First-principles data

## BaOsF6 (space group R-3)
r2SCAN+SOC results
remark: may be wrong, to judge by measurements
spin-only magnetisation: 0.20 T

## Mn4Ti5Mg (space group P4/mmm)
r2SCAN+SOC results
spin-only magnetisation: 0.15 T

## AlFe4Nb (space group F-43m)
r2SCAN+SOC results
spin-only magnetisation: 1.15 T

## Co7Mn2Sc3 (space group R-3m)
r2SCAN+SOC results
spin-only magnetisation: 1.09 T

## CoFe2Ti (space group F-43m)
r2SCAN+SOC results
spin-only magnetisation: 1.20 T

## Cr4AlSe8 (space group F-43m)
r2SCAN+SOC results
spin-only magnetisation: 0.45 T

## BaEuO2H2Cl2 (space group P3m1)
r2SCAN+SOC results
spin-only magnetisation: 0.51 T

## AlRuCoFe (space group F-43m)
r2SCAN+SOC results
spin-only magnetisation: 1.11 T

## Fe3NiB2 (space group Fmm2)
r2SCAN+SOC results
spin-only magnetisation: 1.59 T

## RuCoMnNb (space group F-43m)
r2SCAN+SOC results
spin-only magnetisation: 1.04 T

## CuCo (space group P3m1)
r2SCAN+SOC results
spin-only magnetisation: 0.96 T

## Heusler AlNbCo2
r2SCAN+SOC results
spin-only magnetisation: 0.45 T
experiment: saturation moment per atom 0.338 μB (L2_1)

## Sc2MgMn (space group P4/mmm)
r2SCAN+SOC results
spin-only magnetisation: 0.38 T

## CuCo5 (space group Amm2)
r2SCAN+SOC results
spin-only magnetisation: 1.62 T

## MoSe2Cl12 (space group Fdd2)
r2SCAN+SOC results
spin-only magnetisation: 0.06 T

## GdRbFr2F6 (space group Fm-3m)
r2SCAN+SOC results
spin-only magnetisation: 0.35 T

## PtFe7N2 (space group Fm-3m)
r2SCAN+SOC results
spin-only magnetisation: 2.04 T

## RuCrVGe (space group F-43m)
r2SCAN+SOC results
spin-only magnetisation: 0.22 T

## Co2FeSi (space group P4/mmm)
r2SCAN+SOC results
spin-only magnetisation: 1.54 T
experiment: Co2FeSi (Fm-3m): saturation magnetisation 1.546 T (bulk)

## Cr4MgCuSe8 (space group F-43m)
r2SCAN+SOC results
spin-only magnetisation: 0.44 T

## CuFe2Sc5 (space group I4/mcm)
r2SCAN+SOC results
spin-only magnetisation: 0.11 T

## Fe20Zr3B6 (space group Fm-3m)
r2SCAN+SOC results
spin-only magnetisation: 1.62 T

## L12-ordered PtFe3
r2SCAN+SOC results
spin-only magnetisation: 2.07 T
experiment: saturation moment per atom 2.2 μB (Cu3Au (L1_2) type, ordered, extrapolated to 0 K, magnetization)

## Mn3BiO8 (space group P4332)
r2SCAN+SOC results
spin-only magnetisation: 0.61 T